Calculated properties

Within HSE06 (relaxed in HSE06), interstitial H in amorphous Ga2O3 (remark: a learned potential made the glass; not checked against measurements) is found to have a standard deviation across sites of the minimum activation energy for a single proton jump to another O, in the +1 charge state of 0.20 eV and a std. dev. over sites of the lowest single-hop barrier, H from metal to hydroxyl, charge -1 of 0.41 eV.
Within r2SCAN, an O vacancy holding two H in amorphous InGaZnO4 of low density (5.24 g/cm³) (remark: a learned potential made the glass; not checked against measurements) is found to have a σ of the lowest single-hop E$_m$ over sites (H transfer from metal to metal, charge 0) of 0.36 eV, an RMS deviation from the site average of the lowest one-jump barrier in charge state 0, from two M–H to one M–H and one OH (M = metal) of 0.32 eV and a site-to-site spread (1σ) in the lowest elementary-step reaction barrier from two metal-coordinated H to H$_2$ at charge 0 of 0.31 eV.